Compound, Space group, Functional, Volumetric mass density [g/cm^3], Formation energy with respect to competing phases [meV atom⁻¹], DOS at EF [per eV per atom]
LaPdSe, P63/mmc, GGA-PBEsol, 8.24, 201, 0.49